Relaxed structures from a DFT study of F on O's site next to Ga on Mg's site in MgO (Fm-3m)

They can include metastable forms and reference structures, such as a clean host or a free molecule. Learned potentials proposed many of the starting structures, and made any amorphous part.

A periodic cell (FGaMg79O79, charge +2), relaxed in HSE06:
160
Lattice="4.2019 8.4039 -8.4039 8.4039 8.4039 4.2019 8.4039 -8.4039 4.2019" pbc="T T T"
Mg 4.201 6.288 -6.289
O 6.297 6.333 -6.334
Mg 6.326 8.404 -6.209
O 8.399 2.098 -4.202
Mg 10.457 2.139 -4.203
O 2.102 4.199 -4.2
Mg 4.2 4.201 -4.2
O 6.296 4.209 -4.207
Mg 8.395 4.209 -4.203
O 10.516 4.194 -4.204
Mg 12.599 4.253 -4.203
O 4.204 6.32 -4.216
Mg 6.303 6.296 -4.191
O 8.398 6.306 -4.209
Mg 10.502 6.309 -4.204
O 6.287 8.404 -4.199
Mg 8.414 8.404 -4.194
O 10.5 8.404 -4.208
O 8.398 10.502 -4.209
Mg 10.502 10.5 -4.204
O 10.516 12.615 -4.204
Mg 12.599 12.556 -4.203
O 12.627 0 -2.233
O 8.404 0 -2.108
Mg 10.459 0 -2.065
O 2.096 2.072 -2.071
Mg 4.208 2.105 -2.103
O 6.299 2.101 -2.098
Mg 8.395 2.107 -2.098
O 10.512 2.09 -2.115
Mg 12.605 2.117 -2.087
O 14.701 2.072 -2.132
O 4.197 4.202 -2.098
Mg 6.302 4.204 -2.1
O 8.405 4.204 -2.102
Mg 10.501 4.206 -2.1
O 12.606 4.188 -2.118
Mg 14.706 4.215 -2.094
O 6.302 6.305 -2.098
Mg 8.403 6.301 -2.106
O 10.502 6.301 -2.104
Mg 12.603 6.309 -2.102
O 14.701 6.303 -2.099
Mg 16.796 6.301 -2.103
O 8.401 8.404 -2.109
Mg 10.507 8.404 -2.112
O 12.6 8.404 -2.1
Mg 14.698 8.404 -2.104
O 16.804 8.404 -2.093
Mg 8.403 10.507 -2.106
O 10.502 10.507 -2.104
Mg 12.603 10.499 -2.102
O 14.701 10.506 -2.099
Mg 16.796 10.507 -2.103
Mg 10.501 12.602 -2.1
O 12.606 12.62 -2.118
Mg 14.706 12.594 -2.094
Mg 6.318 -2.112 0.001
O 8.41 -2.104 -0.001
Mg 10.503 -2.104 0.003
F 2.162 0 0
Mg 4.322 0 0
O 6.327 0 -0.001
Mg 8.405 0 0.006
O 10.52 0 -0.011
Mg 12.598 0 0.049
O 4.187 2.082 0
Mg 6.318 2.112 0.001
O 8.41 2.105 -0.001
Mg 10.503 2.105 0.003
O 12.608 2.085 -0.014
Mg 14.707 2.109 0.011
Mg 2.125 2.198 0
Mg 4.213 4.215 0.001
O 6.305 4.205 0.004
Mg 8.405 4.203 -0.002
O 10.506 4.205 0.002
Mg 12.604 4.203 0.002
O 14.7 4.196 -0.005
Mg 16.798 4.195 -0.001
Mg 6.301 6.301 -0.002
O 8.407 6.32 0.014
Mg 10.507 6.295 -0.013
O 12.597 6.304 0.003
Mg 14.698 6.3 0
O 16.803 6.307 0
Mg 18.861 6.265 -0.001
Mg 8.399 8.404 -0.048
O 10.49 8.404 -0.005
Mg 12.614 8.404 -0.013
O 14.696 8.404 0.004
Mg 16.763 8.404 -0.001
O 18.914 8.404 0
Ga 20.82 8.404 -0.001
Mg 10.507 10.513 -0.013
O 12.597 10.505 0.003
Mg 14.698 10.509 0
Mg 10.529 8.404 2.005
Mg 6.301 -4.199 2.098
O 8.408 -4.216 2.117
Mg 10.508 -4.188 2.094
Mg 4.209 -2.103 2.102
O 6.303 -2.101 2.097
Mg 8.407 -2.095 2.099
O 10.507 -2.1 2.099
Mg 12.605 -2.101 2.108
O 4.186 0 2.077
Mg 6.319 0 2.11
O 8.409 0 2.098
Mg 10.501 0 2.108
O 12.607 0 2.11
Mg 14.705 0 2.106
Mg 4.209 2.104 2.102
O 6.303 2.101 2.097
Mg 8.407 2.096 2.099
O 10.507 2.101 2.099
Mg 12.605 2.102 2.108
O 14.706 2.1 2.104
Mg 6.301 4.199 2.098
O 8.408 4.216 2.117
Mg 10.508 4.189 2.094
O 12.601 4.203 2.104
Mg 14.706 4.201 2.102
O 16.808 4.2 2.1
O 6.31 6.316 2.115
Mg 8.404 6.288 2.087
O 10.5 6.332 2.131
Mg 12.612 6.299 2.099
O 14.703 6.304 2.104
Mg 16.799 6.297 2.104
O 18.916 6.315 2.087
O 12.588 8.404 2.123
Mg 14.715 8.404 2.094
O 8.426 8.404 2.232
O 8.425 -6.433 4.201
O 10.491 -4.196 4.202
O 8.401 -2.094 4.2
Mg 10.504 -2.09 4.203
O 12.607 -2.099 4.207
Mg 8.404 0 4.202
O 10.504 0 4.204
Mg 12.596 0 4.2
O 14.721 0 4.214
O 8.401 2.095 4.2
Mg 10.504 2.09 4.203
O 12.607 2.1 4.207
Mg 14.705 2.104 4.2
O 16.811 2.085 4.216
O 10.491 4.197 4.202
Mg 12.617 4.189 4.203
O 14.709 4.2 4.206
Mg 16.809 4.202 4.2
Mg 10.529 6.207 4.202
O 12.59 6.323 4.202
O 8.425 6.433 4.202
O 12.602 -4.204 6.3
Mg 14.66 0 6.267
O 14.714 2.089 6.317
Mg 16.808 2.117 6.288
O 12.602 4.205 6.3

A periodic cell (FGaMg79O79), relaxed in HSE06:
160
Lattice="4.2019 8.4039 -8.4039 8.4039 8.4039 4.2019 8.4039 -8.4039 4.2019" pbc="T T T"
Mg 4.21 6.313 -6.302
O 6.302 6.298 -6.28
Mg 8.394 6.313 -6.298
O 8.411 8.404 -6.275
Mg 8.394 10.495 -6.298
Mg 6.303 8.404 -6.094
O 8.406 2.106 -4.207
Mg 10.498 2.103 -4.214
Mg 4.202 4.211 -4.203
O 6.305 4.201 -4.2
Mg 8.406 4.204 -4.202
O 10.509 4.201 -4.202
O 4.204 6.311 -4.197
Mg 6.304 6.281 -4.175
O 8.406 6.305 -4.191
Mg 10.505 6.302 -4.198
O 12.602 6.307 -4.2
Mg 8.428 8.404 -4.171
O 10.51 8.404 -4.19
Mg 12.604 8.404 -4.196
O 8.406 10.504 -4.191
Mg 10.505 10.507 -4.198
O 12.602 10.501 -4.2
O 10.509 12.608 -4.202
O 6.305 8.404 -4.138
O 2.1 2.281 -2.157
Mg 6.359 0 -2.118
O 8.414 0 -2.104
Mg 10.505 0 -2.104
O 12.598 0 -2.081
Mg 4.204 2.105 -2.122
O 6.321 2.115 -2.102
Mg 8.41 2.106 -2.106
O 10.511 2.094 -2.116
Mg 12.614 2.092 -2.1
O 14.706 2.108 -2.077
O 4.217 4.221 -2.102
Mg 6.306 4.199 -2.098
O 8.408 4.202 -2.104
Mg 10.509 4.192 -2.107
O 12.608 4.194 -2.109
Mg 14.705 4.201 -2.095
O 6.306 6.3 -2.094
Mg 8.407 6.298 -2.093
O 10.508 6.302 -2.095
Mg 12.608 6.299 -2.099
O 14.706 6.3 -2.101
O 8.413 8.404 -2.086
Mg 10.512 8.404 -2.096
O 12.606 8.404 -2.094
Mg 14.711 8.404 -2.102
Mg 8.407 10.51 -2.093
O 10.508 10.506 -2.095
Mg 12.608 10.509 -2.099
O 14.706 10.508 -2.101
Mg 10.509 12.617 -2.107
O 12.608 12.615 -2.109
Mg 14.705 12.608 -2.095
O 10.506 -4.164 -0.028
Mg 6.307 -2.098 -0.007
O 8.404 -2.094 -0.003
Mg 10.504 -2.091 -0.011
Mg 4.257 0.001 -0.034
O 6.317 0 0.009
Mg 8.405 0 0.003
O 10.498 0 0.001
Mg 12.582 0 0.024
O 4.174 2.073 -0.012
Mg 6.307 2.099 -0.007
O 8.404 2.094 -0.003
Mg 10.504 2.092 -0.011
O 12.608 2.094 0.005
Mg 14.708 2.124 0.027
Mg 2.1 2.159 -0.036
Mg 4.2 4.206 -0.007
O 6.295 4.191 -0.001
Mg 8.402 4.191 -0.002
O 10.506 4.165 -0.028
Mg 12.606 4.193 -0.002
O 14.709 4.204 0.002
Mg 16.81 4.201 0
Mg 6.295 6.297 0.001
O 8.399 6.294 -0.007
Mg 10.506 6.264 -0.003
O 12.611 6.296 -0.01
Mg 14.713 6.301 -0.001
O 16.81 6.298 -0.005
Mg 18.902 6.302 -0.012
Mg 8.37 8.404 0
O 10.507 8.404 0.023
Mg 12.643 8.404 -0.002
O 14.739 8.404 -0.026
Mg 16.81 8.404 -0.009
O 18.892 8.404 -0.001
Mg 10.506 10.545 -0.002
O 12.611 10.513 -0.01
Mg 14.713 10.507 -0.001
F 2.106 0.002 0.455
O 10.504 6.123 2.044
O 8.224 8.404 2.044
O 12.781 8.404 2.046
O 4.197 -4.189 2.097
Mg 6.296 -4.192 2.097
O 8.385 -4.178 2.099
Mg 10.503 -4.141 2.083
O 6.292 -2.094 2.099
Mg 8.393 -2.093 2.1
O 10.501 -2.086 2.1
Mg 12.609 -2.097 2.105
Mg 6.3 0 2.11
O 8.399 0 2.107
Mg 10.496 0 2.105
O 12.594 0 2.103
Mg 14.702 0 2.116
O 6.292 2.095 2.099
Mg 8.393 2.093 2.1
O 10.5 2.087 2.1
Mg 12.609 2.097 2.105
O 14.71 2.105 2.108
Mg 10.503 4.142 2.083
O 4.197 4.19 2.097
Mg 6.296 4.193 2.097
O 8.385 4.179 2.099
O 12.621 4.183 2.1
Mg 14.71 4.205 2.104
O 16.812 4.203 2.098
O 6.283 6.282 2.097
Mg 8.4 6.297 2.079
Mg 12.608 6.299 2.08
O 14.725 6.289 2.1
Mg 16.814 6.298 2.096
O 18.915 6.311 2.086
Ga 10.504 8.404 2.099
O 8.43 -6.329 4.187
Mg 8.402 -4.194 4.195
O 10.502 -4.185 4.208
Mg 10.501 -2.096 4.208
O 12.598 -2.102 4.201
O 10.499 0 4.205
Mg 12.594 0 4.194
O 14.673 0 4.177
Mg 10.501 2.097 4.208
O 12.598 2.103 4.201
Mg 14.699 2.107 4.203
O 16.803 2.111 4.195
Mg 8.402 4.195 4.195
O 10.502 4.186 4.208
Mg 12.604 4.199 4.195
O 14.699 4.214 4.201
Mg 16.806 4.213 4.2
Mg 10.504 6.246 4.165
O 8.43 6.33 4.187
O 12.577 6.331 4.189
Mg 12.599 -2.112 6.299
O 12.598 0 6.293
Mg 14.648 0 6.28
Mg 12.599 2.112 6.299
O 14.686 2.123 6.299
Mg 16.804 2.107 6.282
Mg 16.75 0.001 8.363

A periodic cell (FGaMg79O79, charge +2), relaxed in DD-r2SCAN (33.3% exact exchange):
160
Lattice="4.1658 8.3316 -8.3316 8.3316 8.3316 4.1658 8.3316 -8.3316 4.1658" pbc="T T T"
O 6.244 6.278 -6.278
Mg 4.166 6.233 -6.233
Mg 6.273 8.332 -6.156
O 8.328 2.08 -4.164
Mg 10.369 2.12 -4.165
O 2.085 4.163 -4.163
Mg 4.166 4.165 -4.163
O 6.243 4.172 -4.17
Mg 8.324 4.173 -4.165
O 10.426 4.157 -4.167
Mg 12.492 4.212 -4.165
Mg 6.25 6.242 -4.153
O 4.169 6.264 -4.178
O 8.327 6.252 -4.172
Mg 10.413 6.254 -4.167
O 6.235 8.332 -4.162
Mg 8.342 8.332 -4.157
O 10.41 8.332 -4.171
O 8.327 10.412 -4.172
Mg 10.413 10.409 -4.167
O 10.426 12.506 -4.167
Mg 12.492 12.451 -4.165
O 12.52 0 -2.213
O 8.334 0 -2.089
O 2.079 2.054 -2.052
Mg 4.173 2.087 -2.084
O 6.246 2.082 -2.079
Mg 8.324 2.089 -2.079
O 10.423 2.072 -2.095
Mg 12.498 2.099 -2.067
O 14.575 2.054 -2.112
O 4.162 4.165 -2.078
Mg 6.249 4.167 -2.081
O 8.333 4.168 -2.083
Mg 10.412 4.17 -2.08
O 12.499 4.152 -2.098
Mg 14.581 4.178 -2.075
Mg 8.332 6.247 -2.087
O 10.413 6.247 -2.085
O 14.576 6.248 -2.08
Mg 16.652 6.247 -2.084
O 6.249 6.25 -2.079
Mg 12.496 6.254 -2.083
O 8.329 8.332 -2.089
Mg 10.417 8.332 -2.092
O 12.493 8.332 -2.081
Mg 14.573 8.332 -2.085
O 16.661 8.332 -2.073
Mg 8.332 10.416 -2.087
O 10.413 10.417 -2.085
Mg 12.496 10.409 -2.083
O 14.576 10.415 -2.08
Mg 16.652 10.417 -2.084
Mg 10.412 12.494 -2.08
O 12.499 12.511 -2.098
Mg 14.581 12.485 -2.075
Mg 10.371 0 -2.047
Mg 6.265 -2.093 0.002
O 8.339 -2.086 0
Mg 10.414 -2.086 0.004
F 2.133 0 0.001
Mg 4.284 0 0.001
O 6.273 0 0
Mg 8.334 0 0.007
O 10.431 0 -0.01
Mg 12.491 0 0.046
O 4.15 2.063 0.001
Mg 6.265 2.093 0.002
O 8.339 2.086 0
Mg 10.414 2.086 0.004
O 12.5 2.067 -0.012
Mg 14.582 2.09 0.012
Mg 2.108 2.177 0.001
Mg 4.177 4.179 0.002
O 6.252 4.168 0.005
Mg 8.334 4.166 -0.001
O 10.416 4.169 0.003
Mg 12.497 4.167 0.003
O 14.575 4.16 -0.004
Mg 16.655 4.159 0
Mg 6.248 6.246 -0.001
Mg 10.418 6.241 -0.012
O 12.49 6.249 0.004
Mg 14.573 6.246 0.001
Mg 18.701 6.212 0.001
O 8.336 6.265 0.015
O 16.66 6.252 0.001
Mg 8.327 8.332 -0.043
O 10.401 8.332 -0.004
Mg 12.506 8.332 -0.012
O 14.57 8.332 0.005
Mg 16.622 8.332 0
O 18.756 8.332 0.001
Ga 20.647 8.332 0.001
Mg 10.418 10.422 -0.012
O 12.49 10.414 0.004
Mg 14.573 10.418 0.001
Mg 10.439 8.332 1.991
O 4.163 -4.163 2.082
Mg 6.248 -4.163 2.081
O 8.336 -4.18 2.1
Mg 10.418 -4.153 2.077
Mg 4.174 -2.085 2.085
O 6.25 -2.083 2.08
Mg 8.335 -2.077 2.083
O 10.418 -2.082 2.082
Mg 12.498 -2.083 2.09
O 4.149 0 2.06
Mg 6.266 0 2.093
O 8.338 0 2.081
Mg 10.413 0 2.091
O 12.5 0 2.092
Mg 14.579 0 2.089
Mg 4.174 2.086 2.085
O 6.25 2.083 2.08
Mg 8.335 2.078 2.083
O 10.418 2.082 2.082
Mg 12.498 2.083 2.09
O 14.581 2.082 2.086
O 4.163 4.163 2.081
Mg 6.248 4.163 2.081
O 8.336 4.18 2.099
Mg 10.418 4.153 2.077
O 12.494 4.167 2.087
Mg 14.58 4.164 2.085
O 16.665 4.164 2.083
Mg 8.333 6.233 2.069
Mg 12.505 6.245 2.081
O 14.578 6.249 2.087
Mg 16.656 6.243 2.087
O 6.257 6.261 2.098
O 10.41 6.278 2.114
O 18.755 6.26 2.07
O 12.48 8.332 2.107
Mg 14.589 8.332 2.078
O 8.355 8.332 2.214
O 8.354 -6.378 4.167
O 10.402 -4.16 4.167
O 8.33 -2.078 4.165
Mg 10.415 -2.072 4.167
O 12.5 -2.081 4.172
Mg 8.333 0 4.167
O 10.415 0 4.169
Mg 12.489 0 4.165
O 14.595 0 4.179
O 8.33 2.078 4.165
Mg 10.415 2.072 4.167
O 12.5 2.081 4.172
Mg 14.579 2.086 4.165
O 16.667 2.067 4.181
O 10.402 4.161 4.167
Mg 12.509 4.153 4.167
O 14.583 4.164 4.171
Mg 16.665 4.165 4.165
Mg 10.439 6.155 4.167
O 12.482 6.269 4.167
O 8.354 6.379 4.167
Mg 14.535 0 6.215
Mg 16.665 2.099 6.235
O 14.588 2.071 6.264

A periodic cell (FGaMg79O79), relaxed in DD-r2SCAN (33.3% exact exchange):
160
Lattice="4.1658 8.3316 -8.3316 8.3316 8.3316 4.1658 8.3316 -8.3316 4.1658" pbc="T T T"
O 6.249 6.242 -6.219
Mg 4.175 6.259 -6.246
Mg 8.322 6.259 -6.242
O 8.34 8.332 -6.214
Mg 8.322 10.404 -6.242
Mg 6.249 8.332 -6.023
O 8.335 2.087 -4.171
Mg 10.411 2.082 -4.177
Mg 4.167 4.175 -4.167
O 6.252 4.163 -4.162
Mg 8.334 4.166 -4.165
O 10.419 4.164 -4.165
O 8.335 6.25 -4.151
Mg 10.416 6.247 -4.161
O 4.168 6.256 -4.158
O 12.494 6.251 -4.163
O 10.421 8.332 -4.151
Mg 12.496 8.332 -4.159
O 8.335 10.413 -4.151
Mg 10.416 10.416 -4.161
O 12.494 10.412 -4.163
O 10.419 12.499 -4.165
Mg 6.251 6.225 -4.135
O 6.252 8.332 -4.091
Mg 8.357 8.332 -4.131
Mg 6.302 0 -2.1
O 8.343 0 -2.086
Mg 10.417 0 -2.086
O 12.49 0 -2.056
Mg 4.169 2.087 -2.106
O 6.266 2.095 -2.084
Mg 8.339 2.086 -2.088
O 10.421 2.075 -2.096
Mg 12.507 2.072 -2.08
O 14.58 2.089 -2.053
O 2.082 2.254 -2.149
O 4.179 4.182 -2.084
Mg 6.252 4.162 -2.079
O 8.337 4.164 -2.085
Mg 10.419 4.154 -2.088
O 12.5 4.157 -2.091
Mg 14.579 4.162 -2.078
O 6.251 6.244 -2.073
Mg 8.334 6.243 -2.074
O 10.418 6.25 -2.074
Mg 12.501 6.243 -2.082
O 14.58 6.245 -2.084
O 8.345 8.332 -2.063
Mg 10.422 8.332 -2.074
O 12.496 8.332 -2.074
Mg 14.586 8.332 -2.085
Mg 8.334 10.421 -2.074
O 10.418 10.413 -2.074
Mg 12.501 10.42 -2.082
O 14.58 10.418 -2.084
Mg 10.419 12.509 -2.088
O 12.5 12.506 -2.091
Mg 14.579 12.501 -2.078
O 10.416 -4.128 -0.028
Mg 6.251 -2.078 -0.006
O 8.331 -2.075 -0.002
Mg 10.414 -2.073 -0.01
Mg 4.205 0 -0.036
O 6.258 0 0.007
Mg 8.332 0 0.003
O 10.407 0 0.003
Mg 12.473 0 0.028
Mg 2.082 2.123 -0.038
O 4.137 2.054 -0.012
Mg 6.251 2.078 -0.006
O 8.331 2.075 -0.002
Mg 10.414 2.073 -0.01
O 12.5 2.076 0.008
Mg 14.582 2.107 0.031
O 10.416 4.128 -0.028
Mg 4.162 4.166 -0.006
O 6.241 4.153 -0.001
Mg 8.33 4.154 -0.002
Mg 12.498 4.157 -0.001
O 14.583 4.168 0.004
Mg 16.666 4.165 0
Mg 6.24 6.241 0.001
O 8.326 6.238 -0.009
Mg 10.416 6.206 -0.004
O 12.503 6.24 -0.013
Mg 14.588 6.246 -0.001
O 16.667 6.245 -0.005
Mg 18.743 6.249 -0.011
Mg 8.296 8.332 -0.001
Mg 12.538 8.332 -0.004
O 14.614 8.332 -0.026
Mg 16.668 8.332 -0.009
O 18.736 8.332 -0.003
O 12.503 10.423 -0.013
Mg 14.588 10.417 -0.001
Mg 10.416 10.457 -0.004
O 10.417 8.331 0.053
F 2.087 0.001 0.488
O 10.414 6.077 2.016
O 8.161 8.332 2.016
O 12.665 8.332 2.017
O 4.161 -4.153 2.08
Mg 6.242 -4.156 2.08
O 8.314 -4.144 2.081
Mg 10.413 -4.11 2.066
O 6.239 -2.076 2.082
Mg 8.321 -2.075 2.083
O 10.41 -2.07 2.083
Mg 12.5 -2.08 2.088
Mg 6.244 0 2.092
O 8.326 0 2.089
Mg 10.405 0 2.089
O 12.485 0 2.088
Mg 14.575 0 2.102
O 6.239 2.076 2.082
Mg 8.321 2.075 2.083
O 10.41 2.07 2.083
Mg 12.5 2.08 2.088
O 14.583 2.087 2.092
O 8.314 4.144 2.081
Mg 10.413 4.11 2.066
O 12.511 4.149 2.082
O 4.161 4.153 2.08
Mg 6.242 4.156 2.08
Mg 14.583 4.17 2.087
O 16.668 4.168 2.081
O 6.23 6.229 2.079
Mg 8.327 6.242 2.059
Mg 12.5 6.245 2.06
O 14.598 6.237 2.081
Mg 16.67 6.245 2.078
O 18.753 6.257 2.069
Ga 10.415 8.331 2.086
O 14.547 0 4.143
Mg 10.414 6.208 4.128
O 8.359 -6.275 4.151
Mg 8.332 -4.161 4.159
O 10.412 -4.155 4.17
Mg 10.411 -2.08 4.171
O 12.49 -2.086 4.166
O 10.408 0 4.17
Mg 12.485 0 4.16
Mg 10.411 2.08 4.171
O 12.49 2.086 4.166
Mg 14.572 2.09 4.167
O 16.658 2.093 4.157
Mg 8.332 4.161 4.159
O 10.412 4.155 4.17
Mg 12.494 4.165 4.16
O 14.572 4.178 4.165
Mg 16.661 4.178 4.164
O 8.359 6.275 4.15
O 12.469 6.277 4.153
Mg 12.491 -2.094 6.245
O 12.49 0 6.239
Mg 14.527 0 6.227
Mg 12.491 2.094 6.245
O 14.562 2.103 6.245
Mg 16.659 2.089 6.225
Mg 16.623 0 8.29

A periodic cell (FGaMg79O79, charge +2), relaxed in r2SCAN:
160
Lattice="4.2038 8.4076 -8.4076 8.4076 8.4076 4.2038 8.4076 -8.4076 4.2038" pbc="T T T"
Mg 4.204 6.29 -6.29
O 6.301 6.336 -6.336
Mg 6.33 8.408 -6.213
O 8.404 2.099 -4.203
Mg 10.464 2.139 -4.203
O 2.104 4.201 -4.201
Mg 4.203 4.203 -4.201
O 6.3 4.21 -4.208
Mg 8.4 4.211 -4.204
O 10.521 4.195 -4.205
Mg 12.606 4.253 -4.203
O 4.207 6.322 -4.216
Mg 6.307 6.299 -4.191
O 8.403 6.309 -4.21
Mg 10.508 6.311 -4.205
O 6.292 8.408 -4.2
Mg 8.418 8.408 -4.195
O 10.506 8.408 -4.209
O 8.403 10.507 -4.21
Mg 10.508 10.504 -4.205
O 10.521 12.62 -4.205
Mg 12.606 12.563 -4.203
O 12.634 0 -2.229
O 8.409 0 -2.108
Mg 10.465 0 -2.066
O 2.098 2.073 -2.071
Mg 4.211 2.106 -2.103
O 6.303 2.102 -2.098
Mg 8.4 2.108 -2.098
O 10.518 2.091 -2.114
Mg 12.612 2.118 -2.086
O 14.708 2.072 -2.132
O 4.2 4.203 -2.097
Mg 6.306 4.206 -2.1
O 8.409 4.206 -2.102
Mg 10.507 4.208 -2.1
O 12.613 4.19 -2.117
Mg 14.714 4.216 -2.094
O 6.306 6.307 -2.098
Mg 8.408 6.304 -2.106
O 10.508 6.304 -2.104
Mg 12.61 6.312 -2.102
O 14.709 6.305 -2.099
Mg 16.804 6.304 -2.103
O 8.405 8.408 -2.109
Mg 10.513 8.408 -2.112
O 12.607 8.408 -2.1
Mg 14.706 8.408 -2.104
O 16.813 8.408 -2.092
Mg 8.408 10.512 -2.106
O 10.508 10.511 -2.104
Mg 12.61 10.504 -2.102
O 14.709 10.51 -2.099
Mg 16.804 10.512 -2.103
Mg 10.507 12.608 -2.1
O 12.613 12.625 -2.117
Mg 14.714 12.599 -2.094
Mg 6.322 -2.112 0.002
O 8.415 -2.105 0
Mg 10.509 -2.105 0.004
F 2.163 0 0.001
Mg 4.324 0 0.001
O 6.33 0 0
Mg 8.41 0 0.007
O 10.526 0 -0.01
Mg 12.605 0 0.049
O 4.189 2.082 0.001
Mg 6.322 2.113 0.002
O 8.415 2.105 0
Mg 10.509 2.105 0.004
O 12.614 2.086 -0.012
Mg 14.715 2.109 0.012
Mg 2.127 2.197 0.001
Mg 4.215 4.217 0.002
O 6.309 4.206 0.005
Mg 8.41 4.204 -0.001
O 10.511 4.207 0.003
Mg 12.611 4.205 0.003
O 14.708 4.198 -0.004
Mg 16.807 4.197 0
Mg 6.305 6.303 -0.001
O 8.412 6.322 0.015
Mg 10.513 6.298 -0.012
O 12.604 6.306 0.004
Mg 14.706 6.302 0.001
O 16.812 6.309 0.001
Mg 18.871 6.268 0.001
Mg 8.403 8.408 -0.046
O 10.496 8.408 -0.004
Mg 12.62 8.408 -0.011
O 14.703 8.408 0.005
Mg 16.772 8.408 0
O 18.922 8.408 0.001
Ga 20.832 8.408 0.001
Mg 10.513 10.517 -0.012
O 12.604 10.509 0.004
Mg 14.706 10.513 0.001
Mg 10.535 8.408 2.01
O 4.201 -4.201 2.101
Mg 6.305 -4.201 2.1
O 8.412 -4.218 2.119
Mg 10.513 -4.191 2.096
Mg 4.212 -2.104 2.104
O 6.307 -2.102 2.099
Mg 8.411 -2.096 2.101
O 10.513 -2.101 2.101
Mg 12.612 -2.102 2.11
O 4.188 0 2.079
Mg 6.323 0 2.112
O 8.414 0 2.1
Mg 10.507 0 2.11
O 12.614 0 2.112
Mg 14.712 0 2.108
Mg 4.212 2.104 2.104
O 6.307 2.102 2.099
Mg 8.411 2.096 2.101
O 10.513 2.101 2.101
Mg 12.612 2.102 2.11
O 14.714 2.101 2.105
O 4.201 4.201 2.101
Mg 6.305 4.201 2.1
O 8.412 4.218 2.119
Mg 10.513 4.191 2.096
O 12.608 4.205 2.106
Mg 14.713 4.202 2.104
O 16.817 4.202 2.102
O 6.314 6.318 2.117
Mg 8.409 6.29 2.088
O 10.505 6.335 2.133
Mg 12.619 6.302 2.101
O 14.711 6.306 2.106
Mg 16.808 6.3 2.106
O 18.926 6.317 2.09
O 12.595 8.408 2.125
Mg 14.722 8.408 2.096
O 8.431 8.408 2.231
O 8.43 -6.433 4.205
O 10.497 -4.198 4.205
O 8.406 -2.096 4.203
Mg 10.51 -2.091 4.205
O 12.614 -2.1 4.21
Mg 8.409 0 4.205
O 10.51 0 4.207
Mg 12.603 0 4.203
O 14.729 0 4.217
O 8.406 2.096 4.203
Mg 10.51 2.091 4.205
O 12.614 2.1 4.21
Mg 14.712 2.105 4.203
O 16.819 2.086 4.219
O 10.497 4.199 4.205
Mg 12.623 4.191 4.206
O 14.717 4.202 4.209
Mg 16.817 4.203 4.203
Mg 10.535 6.211 4.205
O 12.597 6.326 4.205
O 8.43 6.433 4.205
Mg 14.668 0 6.271
O 14.721 2.09 6.321
Mg 16.817 2.118 6.292
